rVV10 run on Re₂MnO₈ in P-3m1, +0.5% (0001) biaxial strain (remark: not the ground state) finished: V/N = 16 Å³ per atom